crystal, symmetry, case, functional, remark, residual resistivity of one spin channel alone (spin parallel to the starting moments) [μΩ cm], residual resistivity of one spin channel alone (spin antiparallel to the starting moments) [μΩ cm]
Ni3Al, Pm-3m, "antisite disorder, long-range order parameter 0.00, where 1 is ordered and 0 random, begun with parallel moments, atoms at rest, averaged over directions", LDA + Kubo-Greenwood on PBEsol geometries, "not checked against measurements; any ferromagnetism of this host is weak, and may not be real", 98, 100
CoAl, "Pm-3m, cubic", "Al randomly substituted for Co, defect site fraction 11.8/100 overall, 24% on Co sites, FM initial guess, static ions, mean over x, y and z", LDA + Kubo-Greenwood on PBEsol geometries, functionals differ widely on it, 160, 230
Ru2Al3, "I4/mmm, tetragonal", "antisite mixing between the sublattices, order parameter η = 0.00 (η = 1 ordered, η = 0 random), parallel initial spins, ions fixed at their sites, isotropic average over directions", LDA + Kubo-Greenwood on PBEsol geometries, "not checked against measurements; the lattice partly rebuilt itself on relaxing; a cell changed shape, which a film might not allow; relaxed without spin", 420, 420
NiAl, Pm-3m, "randomly placed Nb atoms on Al sites, 11.8 per 100 lattice sites, or 24% of the Al sites, begun with parallel moments, atoms at rest, averaged over directions", LDA + Kubo-Greenwood on PBEsol geometries, -, 230, 230